formula, symmetry, system, functional, remark, result
Cr4Rh4Ni5, I4/m, "(110) surface, 19.4 Å film", r²SCAN, -, density of states within about 0.2 eV of the Fermi level 1.024 states/eV per atom; spin polarisation near the Fermi level 36.89 %; largest spin moment on one atom 3.204 μB
TaCaN₂, R-3m, -, r²SCAN, -, volume 12.0 Å³ per atom
Al₂NbZr₃C₂, P3m1, "neutral Zr(Nb) center, 32-atom cell", HSE, -, density of states within about 0.4 eV of the Fermi level 0.290 states/eV per atom
Y2Ir3Ga, R-3m, "Ge substituting for Ga, 1 in 4", vdW-DF-cx, doubtful: it includes the strain energy of another functional's geometry, substitution energy -0.04 eV
SrH₂S₂, P-3m1, "2D sheet, 2 layers", HSE06+D3, -, calculated band gap 4.86 eV
SrBaSb₂O₇, Amm2, -, r²SCAN, -, formation energy -2.24 eV per atom
MoWSSe₃, P-6m2, "neutral V(Se) center (site 3 of 3), 36-atom cell, from the pure elements", HSE06+D3(BJ), doubtful: it includes the strain energy of another functional's geometry, formation energy 3.62 eV
Al₂NiLu, Cmcm, "(110) surface, 11.1 Å film", DFT-LDA, -, density of states within about 0.2 eV of the Fermi level 0.623 states/eV per atom
MoW₄Ta₂, Cm, "(010) surface, 9.0 Å film", r²SCAN, -, surface energy 3.26 J/m²
RhSn2, -, "(101) film, about 11 Å thick", MS-PBEl, -, work function 4.32 eV
AgNiF₂, R-3m, "(11-20) surface, 5.8 Å film", GGA-PBEsol, -, surface energy 0.72 J/m²
AuPO4, C2/c, "Pt substituting for Au, 1 in 6", AK13, -, net spin moment of the cell 1 μB; largest spin moment on one atom 0.626 μB